Calculated properties

[DFT-r2SCAN] HfV2N3 (I4/mmm): density of states within about 0.2 eV of the Fermi level = 0.574 states/eV per atom
[DFT-r2SCAN] MoNiSi (F-43m): density of states within about 0.2 eV of the Fermi level = 0.480 states/eV per atom, mean Fermi velocity = 1.965 10⁵ m/s, spin polarisation near the Fermi level = 31.30 %, largest spin moment on one atom = 1.274 μB
[WC] antiperovskite Co3SnC (Pm-3m), +2.4% biaxial strain in the (001) plane: density of states within about 0.2 eV of the Fermi level = 0.809 states/eV per atom, spin polarisation near the Fermi level = -18.37 %, largest spin moment on one atom = 0.616 μB, energy relative to the unstrained cell = 15.56 meV/atom, mean in-plane stress, positive in tension = 9.212 GPa
[rSCAN] NbWMo2 (Fm-3m): density of states within about 0.2 eV of the Fermi level = 0.466 states/eV per atom, mean Fermi velocity = 7.561 10⁵ m/s
[WC] cubic CaVO3: density of states within about 0.2 eV of the Fermi level = 0.320 states/eV per atom
[DFT-PBEsol] InBAsSb (R3m) (remark: doubtful): density of states within about 0.2 eV of the Fermi level = 0.329 states/eV per atom
[vdW-DF-cx] Ca2Si2Se3Te3 (Cm): density of states within about 0.2 eV of the Fermi level = 0.301 states/eV per atom
[DFT (LDA)] Pt2Ge (P63/mmc): density of states within about 0.2 eV of the Fermi level = 0.483 states/eV per atom
[DFT-r2SCAN] WMoN2 (P3m1): density of states within about 0.2 eV of the Fermi level = 0.321 states/eV per atom
[DFT-PBE] Au: density of states within about 0.2 eV of the Fermi level = 0.285 states/eV per atom, mean Fermi velocity = 13.64 10⁵ m/s, shear modulus (Hill average) = 19.56 GPa, Young's modulus (Hill average) = 56.08 GPa, elastic constant C11 = 148.5 GPa, elastic constant C12 = 136.4 GPa; vs lab value: shear modulus 27 GPa (approximate value), Young's modulus 79 GPa (fcc), C11 192.9 GPa (fcc, single crystal, 298 K), C12 163.8 GPa (fcc, single crystal, 298 K, adiabatic)
[DFT-PBE] ordered Sn0.25Si0.25Ge0.5 (R3m), under uniaxial strain of +0.8% in the [0001] direction: density of states within about 0.2 eV of the Fermi level = 0.062 states/eV per atom
[WC] ScTiCo4 (F-43m), on the lattice of ScZrCo4: density of states within about 0.2 eV of the Fermi level = 1.333 states/eV per atom, spin polarisation near the Fermi level = -32.00 %, largest spin moment on one atom = 0.779 μB